Computed values

crystal, system, method, remark, shortest distance from the molecule's N to the surface's Pt [Å], elongation of the molecule's most stretched Si-N bond on adsorption [%], net Bader charge of the adsorbed molecule [e]
clean (111) surface of platinum, "bis(dimethylamino)dimethylsilane adsorbed, A = 1.07 nm² per cell", r²SCAN+rVV10, its electronic state is in doubt, 2.23, 5, 0.39